Crystal  Case  Functional  Normal component of the Sr kinetic energy after 102.47 fs [eV]  Normal component of the Sr kinetic energy after 132.47 fs [eV]  Normal component of the Sr kinetic energy after 171.47 fs [eV]
bare tetragonal SrTiO3(001), SrO-ended  recoil ejection of Sr from the surface, Sr atom 0.19 Å below the topmost atom, with 8 Sr-O bonds to the surface, 11.77 eV recoil along the outward surface normal, 1.21 nm² cell, 0 K, single trajectory  r²SCAN molecular dynamics  1.57  0.94  0.69